Ni2AgCu5 (Pmm2) was studied in r²SCAN+rVV10, where its density of states within about 0.2 eV of the Fermi level equals 0.485 states/eV per atom.
TeAs2 (#164) (under uniaxial strain of +1.5% in the [1-100] direction, other dimensions fixed) was studied in DFT (LDA), where its calculated band gap equals 0.00 eV.
Within r²SCAN-L, Nb2MoO6 (#162) (P-31m ordering, 33% unlike pairs) is found to have a density of states within about 0.4 eV of the Fermi level of 0.397 states/eV per atom.
Within r²SCAN+rVV10, Ba3SeO6 (#148) is found to have a calculated band gap of 3.46 eV.